Calculated properties

Compound	Space group	Case	Functional	Remark	Result	expt.
C	Fd-3m	Pd on C's site	HSE	-	zero phonon line (electron capture at charge +1) 3.01 eV; relaxation energy (electron capture at charge +1) 0.29 eV; mean phonon energy (electron capture at charge +1) 82 meV; lower bound on the Huang Rhys factor (electron capture at charge +1) 3.6; classical barrier to nonradiative capture (electron capture at charge +1) 6.23 eV; emission peak if radiative (electron capture at charge +1) 2.71 eV	-
half-Heusler TiPtSn	F-43m	(111) surface, ending in Ti over Pt, from the bulk band edges	HSE	-	ionization energy 4.23 eV	-
Cr1 Hg1 O6 Pb2(001)	P-1	top layer O, then PbO	r2SCAN+rVV10	-	surface energy 0.37 J/m2	-
Ag1 Cu1 Ge1 Hg1 S4	I-4	S-site N (NS), in the growth that favours it most	r2SCAN with HSE06 band edges	-	formation energy with Fermi level in mid gap 3.14 eV	-
Bi3 In5 S12	C2/m	Bi antisite on the In site (BiIn), site 2a at 0 0 0, in the growth that favours it most	r2SCAN with HSE06 band edges	-	formation energy with Fermi level in mid gap 0.33 eV	-
Cu2Hg0.75Mn0.25SiSe4	Pmn2_1	random substitutional alloy	r²SCAN	-	mean sizes of spin moments in atomic spheres (Mn) 4.29 μB	-
Ag1 Al1 Se4 Zn2(110)	I-42m	top layer AgAlSe2, then Se, from the bulk band edges	r²SCAN	-	electron affinity 4.16 eV	-
m-zirconium(IV) oxide	-	La-C pair (LaZr–CO)	PBE0	-	binding energy (positive if they attract) (C_O(+1) + La_Zr(-1) → C_O–La_Zr(0)) 0.89 eV; binding energy (positive if they attract) (C_O(0) + La_Zr(-1) → C_O–La_Zr(-1)) 0.65 eV; binding energy (positive if they attract) (C_O(-2) + La_Zr(-1) → C_O–La_Zr(-3)) -0.81 eV	-
MgRuSn4	I4/mcm	(110) surface, ending in Sn over MgRu and, on the other side, ending in 2 Sn over Sn	r²SCAN	-	mean surface energy 0.72 J/m²; mean tensile surface stress averaged over directions 2.0 N/m	-
stannous telluride	Pnma	-	r2SCAN+rVV10	-	energy above hull 13 meV/atom; cohesive energy 3.26 eV/atom; density 6.35 g/cm³; formation energy with spin-orbit coupling -0.258 eV/atom	SnTe (Fm-3m): cohesive energy 568 kJ/mol (heats of formation), density 6.45 g/cm³ (298 K); SnTe (cubic, Fm-3m): formation enthalpy -61.1 kJ/mol, or -0.317 eV/atom
GST-124	R3m	Sb-site Pm (PmSb), site 3a at 0 0 0.57, in the growth that favours it most	r2SCAN+rVV10 with HSE06 band edges	-	formation energy with Fermi level in mid gap 0.95 eV	-
Bi1 Co1 Se1	P2_13	missing Se atom (VSe), in the growth that favours it most	r2SCAN with HSE06 band edges	-	formation energy with Fermi level in mid gap 2.28 eV	-
B2 Ba1 F2 O6 Zn3	P-3	neutral missing O atom (VO), O-rich	r²SCAN	-	unrelaxed formation energy 6.30 eV; change of net moment 0.0 μB	-
Sr2Ir5B4	Fmmm	(001) surface, ending in 2 Ir over Sr	r²SCAN	-	work function 4.26 eV	-
Wadsley–Roth Nb9O21(PO4)	I-4	(120) surface plane, top layer O, then O, O, O and O, from the bulk band edges	r²SCAN	-	electron affinity 5.54 eV	-
Cu2 Mo1 O4(110)	Fddd	top layer O, then Cu2MoO2, from the bulk band edges	r²SCAN	-	electron affinity 4.26 eV	-
ordered Y3PSe1.5S0.5(001)	C2/m	top layer S, then Y	r²SCAN	-	work function 3.49 eV	-
Al1 N1 O2 Zn2	Cmc2_1	Zn-site Co (CoZn)	HSE	-	transition level above valence band (+1/0) 0.80 eV; transition level below conduction band (+1/0) 2.51 eV	-
wurtzite boron monophosphide(10-10)	-	top layer BP, then BP, from the bulk band edges	r²SCAN	-	ionization energy 4.91 eV	-
Ga1 S3 Y1	Ama2	Y-site Zr (ZrY)	HSE	further charges may be stable	transition level above valence band (+1/0) 2.17 eV; transition level below conduction band (+1/0) 0.67 eV	-
rhombohedral SbI3	R-3	Te on Sb's site, in equilibrium with the phases into which the crystal would decompose	r2SCAN+rVV10 with HSE06 band edges	-	formation energy with Fermi level in mid gap 1.86 eV	-
A15 V3Si	Pm-3n	(110) surface, ending in half a plane of V over V and Si	r²SCAN	-	surface energy 2.73 J/m2	-
Ba2SiSe4	P21/m	K on Ba's site, site 2e at 0.3 0.25 0.58	DD-RSH-CAM	further charges may be stable	transition level above valence band (0/-1) 0.63 eV; transition level below conduction band (0/-1) 3.19 eV	-
SmAuAl	Pnma	(001) surface, ending in Al over Au	r²SCAN	-	surface energy 1.49 J/m2	-
Ge(SeO3)2	P21/c	(010) surface, ending in O over O, Se, O and Ge	r²SCAN	-	filled surface states above valence top 0.97 eV; tensile surface stress averaged over directions 0.2 N/m	-
Al2 Cu3 Ga1 Se6	C2	Ga-site Mg (MgGa)	r2SCAN with HSE06 band edges	-	transition level above valence band (0/-1) 0.08 eV; transition level below conduction band (0/-1) 1.83 eV	-
cubic dititanium carbide	-	dilute-limit Al incorporation	r²SCAN	it replaces Ti	heat of solution at saturation 2.43 eV; change of volume -2.2 Å³ per solute atom	-
Ba1 O9 Te4	C2/c	O-site N (NO), site 8f at 0.01 0.5 0.06	HSE	further charges may be stable	transition level above valence band (+3/-1) 1.26 eV; transition level below conduction band (+3/-1) 3.04 eV	-
KErW(110)	C2/c	top layer O, then 2 O	r²SCAN	4f levels left out	filled surface states above valence top 0.43 eV; tensile surface stress averaged over directions 1.2 N/m	-
Bi1 La2 N1(101)	P4/nmm	top layer Bi, then La	r2SCAN+rVV10	-	outer atoms move out from slab middle (Bi) -0.07 Å	-
ordered Zr0.5Ti0.5GeTe(001)	P4mm	top layer Te, then Zr	r2SCAN+rVV10	-	work function 4.79 eV	-
As2 O4 Sr1(60-1)	C2	top layer As (out of SrAsO), then O, AsO, O, SrAsO, O, AsO, O, SrO (out of SrAsO) and SrAsO	r2SCAN+rVV10	-	outer atoms move out from slab middle (As) 0.00 Å	-